Computed values

crystal, space group, system, method, remark, result
wurtzite GaN, P63mc, "Fe on Ga's site next to Mg on Ga's site, charge -1, spin 5/2, about Cs symmetry, nucleus: Ga with 4 N at 1.94 to 1.95 Å, 3.18 Å from the atom with the most spin", r2SCAN on HSE06 geometries, -, ⁶⁹Ga quadrupolar coupling constant CQ -1.29 MHz; spin-up minus spin-down electron count in the atom's Voronoi cell 0.009 electrons
amorphous In-Ga-Zn oxide (In:Ga:Zn = 3:2:1), -, "Ga atom (bonded to 4 O; 3.89 Å from the defect) at interstitial H (charge +1; as a hydroxyl; nearest metals Ga at 2.5 Å, In at 2.7 Å, Zn at 2.8 Å, Ga at 3.1 Å and In at 3.1 Å)", HSE06 on r2SCAN geometries, such values missed their lab check; a learned potential made the glass; includes a lasting rearrangement of the glass, ⁷¹Ga quadrupole coupling C_Q (eQV_zz/h) 16.7 MHz
amorphous In-Ga oxide (In:Ga = 3:1), -, "In atom (bonded to 5 O and 1 H; to 6 O without the defect; 2.16 Å from the defect) at an O vacancy holding two H (charge +2; as one H on metal and a hydroxyl; the missing O was bonded to 4 In; nearest metals In at 2.2 Å, In at 2.2 Å, In at 2.2 Å, In at 2.7 Å and In at 3.8 Å)", LAK on r2SCAN geometries, "such values missed their lab check, which had only other elements; a learned potential made the glass", nuclear quadrupole interaction constant C_Q(¹¹⁵In) -178 MHz
alpha-quartz SiO2, #154, "C–Sn complex (C_O–Sn_Si), energetically preferred configuration in each charge state", DD-r2SCAN, the spin is unsure; not checked against measurements, "P_min (q = 0), lowest principal value of the elastic dipole tensor Pij (P > 0 for expansion) 0.8 eV; second-largest principal component of the elastic dipole tensor for charge state 0 (positive if the defect expands the lattice) 4.6 eV; elastic dipole tensor, max. principal value (q = 0, > 0 for expansion) 10.5 eV"
"hydroxylated monoclinic HfO2(-111), with 2.3 terminal OH and 2.3 bridging OH per nm²", -, "C atom (in C5HF6O2; bonded to O and 2 C; one of 2 alike) of reacted hexafluoroacetylacetone (enol) (split into C5HF6O2 (on Hf) and H (on O)), coverage 0.76 per nm²", r2SCAN ΔSCF on r2SCAN+rVV10 geometries, not checked against measurements; other products may be lower, "initial-state part of the C 1s shift (relative to C bonded to O and 2 C in gaseous Hhfac, a mean over 2 such atoms) -0.15 eV"
the reaction AlI3* → AlI2* + I* on Al/Sc-terminated Al3Sc(111) precovered with 2.5 Me-amd per nm², -, "2.03 nm² cell, Me-amd: N,N'-dimethylacetamidinate", rev-vdW-DF2, this method missed its lab check on clean surfaces' barriers, energy of the activated complex relative to the reactant in the gas phase -1.88 eV
beta-Si3N4, P63/m, "Ag on Si's site, charge 0, spin 3/2, about Cs symmetry, nucleus: Si with 4 N at 1.71 to 1.74 Å, 4.13 Å from the atom with the most spin, mean of 2 alike", r2SCAN on HSE06 geometries, the isotropic part lacks core polarization, ²⁹Si isotropic hf coupling (Axx + Ayy + Azz)/3 5.26 MHz; A_dip(²⁹Si) (A∥ = A_iso + 2A_dip) -0.47 MHz
GaAs, -, "Cr at the Ga position, charge state 0, 3 unpaired spins, defect concentration 1e20 cm⁻³", r2SCAN + T-matrix and Boltzmann transport, "this method missed its lab check; leaves out scattering by the defect's spin or reorientation; rough, as its electronic state depends on the k-points", "phonon thermal conductivity at room temperature with the defect's mass mismatch but unchanged force constants 41.2 W m⁻¹ K⁻¹; κL (300 K, defect IFC perturbation only) 17.2 W m⁻¹ K⁻¹"
TiN, Fm-3m, "A step (close-packed, with a square microfacet) on the Ti-ended (111) surface, unreconstructed, one layer high, from the vicinal (113) surface with terraces 4.3 Å wide, second lowest-energy edge termination in PBEsol at midway chemical potentials, whose least coordinated atom is Ti with 3 neighbours, with 0.33 more N atoms per period than the crystal and its terraces would have", LDA on rescaled PBEsol geometries, the same calculation in r2SCAN+rVV10 missed its lab check; the unreconstructed terrace may be unstable against steps, step energy per repeat unit at the midpoint of the pure-element chemical potential limits -406 meV; step formation energy β per unit length (chemical potentials halfway between the elemental limits) -137.4 meV/Å; formation energy per step period at the chemical potential of elemental titanium 320 meV; formation energy per step period at the chemical potential of elemental nitrogen -1132 meV
zinc-blende SiGe, -, "Nb at the Si position, an ordered alloy, charge 0, spin 1/2, about D2d symmetry, nucleus: Nb with 4 Ge at 2.54 Å, part of the defect and with the most spin", r2SCAN on HSE06 geometries, -, spin-up minus spin-down electron count in the atom's Voronoi cell 0.855 electrons
a shorted capacitor of polar (Pca21) ZrO2 (001) between W(110) electrodes, -, "8 cation planes thick, bcc W strained to fit the film, abrupt single-domain model, polarization counted from cubic fluorite, with 1 O removed for each outermost cation at its top interface, polarized toward the top interface, at the interface that the polarization points away from", r2SCAN+rVV10, not checked against measurements, distance between the film's outermost cation plane and the first electrode plane 2.74 Å; rumpling of the electrode's first atomic plane 0.24 Å; total Bader charge in the interface-side half of the electrode slab 2.75 e/nm²; average net Bader charge of the outermost O in the film -1.26 e; maximum vertical offset Δz of the film's O from its outermost cations (positive toward the electrode) 1.33 Å
the gas-phase ligand exchange ReF6 + Al(C2H5)3 → Re(C2H5)F5 + Al(C2H5)2F, -, -, ωB97X-D3(BJ), -, entropy change of the reaction at 298 K and 1 bar 17.2 J/(mol K); zero-point vibrational energy contribution to the heat of reaction 6.5 kJ/mol
oxidative attack of H2O2 on the Ga–P bond of the Ga(OH)2(H2O)–PH2 cluster model of GaP in water, -, "reactants plus 4 explicit H2O, etchant conc. 1 M, multistep oxidative route", ωB97M-V/SMD//B3LYP-D4, "this method missed its lab check; probably too high, as this functional overestimates saddles with a long O-O bond; the metal has fewer neighbors than in many solids, so may react far more easily than its film; the metal may hold too few waters; ωB97M-V's barriers on metals are below measured ones", contribution of the gas-phase electronic energy to Δ‡G at T = 25 °C 153.8 kJ/mol; continuum solvation component of the Gibbs free energy barrier at 25 °C -24.2 kJ/mol; ΔZPE term of the free-energy barrier ΔG‡ at 25 °C -19.0 kJ/mol; thermal enthalpy contribution to ΔG‡ at 25 °C 6.3 kJ/mol; entropy correction (-TΔS) to the Gibbs activation energy at 25 °C -15.7 kJ/mol
Zr(N(CH3)2)2Cp adsorbed on Al-terminated D023-ZrAl3(110), -, -, rev-vdW-DF2, -, total net Bader charge summed over the adsorbate atoms -0.48 e; ΔΦ (after minus before adsorption) at one adsorbate per 2.45 nm² -0.56 eV; highest unscaled harmonic adsorbate frequency ω_max 3154 cm-1
decomposition of surface-bound N2H4 to surface-bound NH2NH and H on Ru(10-15) with 5.9 coadsorbed C2H5 per nm², -, 1.35 nm² surface supercell, RPBE//rev-vdW-DF2, "the layer has a lower arrangement that the search missed; the barrier may be too high, as the path starts above the reactants' lowest state; the search may have missed a lower arrangement of the layer; any barrier to entering the layer is left out", energy of the activated complex relative to the reactant in the gas phase 1.36 eV
2H-phase MoTe2 (P63/mmc) with 6.25% substitution of F for Te (dopant density 1.6×10²¹ cm⁻³), -, "bulk layered crystal, periodic neutral dopants, undoped r2SCAN+rVV10 lattice, site symmetry 3m, no SOC", LAK on r2SCAN+rVV10 geometries, "not checked against measurements; another form is close in energy, and other methods may prefer it", "calculated average energy above Ev of the dopant-induced gap band in the minority-spin channel 1.03 eV; calculated E_bottom(in-gap impurity band, minority spin) − E_VBM 0.55 eV; calculated upper limit of the minority-spin band of impurity gap states above the valence-band maximum (VBM) 1.57 eV; filling fraction of the minority-spin dopant-induced band in the bandgap 0.0 %; F character of the minority-spin in-gap impurity band 1 %; contribution of the atoms neighboring F to the minority-spin in-gap impurity band 60 %"
gaseous TeMe(NiPr2), -, name: (diisopropylamido)(methyl)tellurium, PBE0-D3(BJ)//ωB97X-D3(BJ), not checked against measurements, vertical ionisation energy (VIE) 7.46 eV; AEA (anion consists of loosely bound fragments) 0.41 eV; vertical detachment energy of the anion (weakly bound fragments) 1.95 eV
regular Si-O bond near the HfO2(100) (orthorhombic)/SiO2 (amorphous) interface, -, "0.6 Å into the amorphous SiO2 from interface 1, total charge 0, reaction: Si-O + H2 → Si-H + H-O", r2SCAN+rVV10 + transition-state theory with a kT/h prefactor, one path at one site in one model; may include a change elsewhere in the stack; not checked against measurements, "log10 of the ZPE-corrected forward rate constant in s⁻¹ at 125 °C -24.8; log10 of the ZPE-corrected forward rate constant in s⁻¹ at 400 °C -9.2; log10 kr (s⁻¹, ZPE-corrected, T = 125 °C) 7.1; log10 kr (s⁻¹, ZPE-corrected, T = 400 °C) 9.7"
added boron atom in amorphous Ti35Si22N43, -, results from individual cells averaged, DFT-r2SCAN, "not checked against measurements; a most stable site has a host atom moved to another place, and a lower one may have been missed; an unconverged hop may be higher; a learned potential made the glass", zero-point shift in the diffusion activation energy -0.02 eV
adsorbate-free Ir(111), -, "C atom (in CO; bonded to O, and to Ir of the surface; one of 2 alike) of reacted dicobalt hexacarbonyl tert-butylacetylene (split into C10H9Co2O4 (on Ir), 2 × CO (on Ir) and H (on Ir)), coverage 0.63 × 10¹⁴ cm⁻²", r2SCAN+rVV10, other products may be lower, internuclear distance of the carbon-oxygen bond 1.15 Å; length of the C-Ir bond to the substrate 1.84 Å; perpendicular height above the outermost heavy atom of the adsorbate-free substrate 2.0 Å
Fe3(CO)9S2 in the solid state, -, "molecular solid crystallizing in P-1, primitive cell containing 2 formula units", rev-vdW-DF2, "this method missed its lab check on differences between like compounds; melting and decomposition are ignored; this method overstates metal-organics' vapor pressures, on average over tenfold; a very soft mode may overstate the entropy and pressure; this functional's sublimation energies depend on the pseudopotentials", decadic logarithm of the saturation pressure p_sat in Pa at 0 °C -1.4; decadic logarithm of the saturation pressure p_sat in Pa at 25 °C 0.3; decadic logarithm of the saturation pressure p_sat in Pa at 50 °C 1.7; decadic logarithm of the saturation pressure p_sat in Pa at 100 °C 3.9; sublimation temperature at 1 Torr vapor pressure 332 K
Hf at the Σ13 (431)[-111] symmetric tilt grain boundary in bcc Mo, -, "substituting for Mo 3.5 Å from the boundary plane, one solute atom per 1.01 nm²", DFT-r2SCAN, this method missed its lab check, energy change on moving the solute from a substitutional site in bulk Mo to the segregation site 0.09 eV
"2-atom aluminum cluster on oxygen-covered W(110) (1/2 monolayer, three-fold hollows, 2×1)", -, "lowest-energy structure found, surface reactions included", r2SCAN+rVV10, "this method missed its lab check; it reacts with the surface, and a lower structure may well be missing", energy gain per atom on clustering of isolated adatoms (positive if clustering is favorable) 0.62 eV; formation energy per atom relative to the bulk metal -0.23 eV; Eb = (E_slab + n E_atom − E_cluster/slab)/n 3.97 eV
Si2N2O, Cmc21, "Cr migration by the interstitial mechanism, path: the lowest for long-range travel along one line, charge +2", DFT-r2SCAN, a rival form or path lies close; the supercell may bias an open shell's anisotropy; it may have changed its form; not checked against measurements, Em at -2% biaxial (001) in-plane strain 0.412 eV
rutile (TiO2), -, "Os at the Ti position, charge +3, spin 1/2, about D2h symmetry, nucleus: Ti with 6 O at 1.91 to 2.09 Å, 3.64 Å from the atom with the most spin, mean of 4 alike", DD-PBE0 on HSE06 geometries, -, spin-up minus spin-down electron count in the atom's Voronoi cell 0.007 electrons
ligand-loss step Al(CH3CH(CH2)CH3)Cl_ads → AlCl_ads + CH3CH(CH2)CH3_ads on the Al/Ru-terminated RuAl(110) slab, -, -, r2SCAN+rVV10//rev-vdW-DF2, this method puts whole depositions too far uphill; the slab's lower magnetic state isn't used, ΔE of reaction with adsorbates at infinite separation -0.29 eV
Ru at the coherent interface of Ir(111) with Ru(0001), -, "solute replaces Ir, solute–interface distance 1.1 Å, concentration 1 atom per 0.77 nm², surface meshes matched 1:1, azimuthal rotation 0°, epitaxial strains in Ru of 0.5% and 0.5%", DFT-r2SCAN, "not checked against measurements; an idealized interface, with no sites tried inside the Ru", energy change on moving the solute from a substitutional site in bulk Ir to the segregation site 0.15 eV
short-circuited TaC(111)/Al0.75Y0.25N(0001)/TaC(111) capacitor with a wurtzite film and C-terminated electrodes, -, "abrupt single-domain model, film of 8 cation layers, zigzag-chain ordering of the minority cation, NaCl-type TaC coherently strained to the film, at the interface where P points from the electrode into the film", r2SCAN+rVV10, not checked against measurements; the electrode is strained by up to 6.2%, "number of contacts per unit area between film N and electrode C atoms 10.7 per nm²; shortest distance from a film nitrogen atom to an electrode carbon atom 1.43 Å; average N–C contact length (N in the film, C in the electrode) 1.45 Å; number of contacts per unit area between film Y and electrode C atoms 8.1 per nm²; shortest distance from a film yttrium atom to an electrode carbon atom 2.43 Å; average Y–C contact length (Y in the film, C in the electrode) 2.44 Å"
Sn diffusion in bulk fcc Rh, -, -, DFT-PBEsol, the same calculation in r2SCAN missed its lab check, ΔE_sub of Sn relative to the most stable Sn state there 0.00 eV; E(Sn_Rh + V_Rh pair) − E(most stable Sn state there) 1.69 eV
the gas-phase ligand exchange RuCl2(CO)3 + Al(CH3)3 → Ru(CH3)Cl(CO)3 + Al(CH3)2Cl, -, -, transition-state theory with Eckart tunneling on PBE0-D3(BJ)//ωB97X-D3(BJ) (ωB97X-V for some structures), "not checked against measurements; in ωB97M-V at 300 °C it's limited by collisions, so only an upper bound; overstated, as the saddle lies below the reactants; the pair may be trapped as a complex", log₁₀ of the second-order rate constant (cm³ molecule⁻¹ s⁻¹) in the infinite-pressure limit at 100 °C -9.5; log₁₀ of the second-order rate constant (cm³ molecule⁻¹ s⁻¹) in the infinite-pressure limit at 200 °C -9.5; log₁₀ of the second-order rate constant (cm³ molecule⁻¹ s⁻¹) in the infinite-pressure limit at 300 °C -9.4; log₁₀ of the second-order rate constant (cm³ molecule⁻¹ s⁻¹) in the infinite-pressure limit at 400 °C -9.5
"4H-SiC(0001), with one H on each top Si atom", -, "band of the antisymmetric C-H stretch of CH3 bonded to N (the highest in wavenumber of 3 such; 3 modes per cell) at the reacting site after the step Si-H* + Hf(NMe2)4 → Si-Hf(NMe2)3* + HNMe2, 1.0 nm² cell", DFT-PBEsol, "not checked against measurements; the product may have lower forms; rough, from few k-points", "IIR per cell (in-plane, x + y) 30 km/mol"
amorphous ternary oxide containing gallium and zinc in a mole ratio of 2 to 1, -, "O atom (bonded to 2 Ga and 1 Zn at 1.88 to 1.90 Å), defect-free, melt-quenched sample 5", LAK on r2SCAN geometries, such values missed their lab check; a learned potential made the glass, electric quadrupole coupling constant C_Q of the O-17 nucleus 4.82 MHz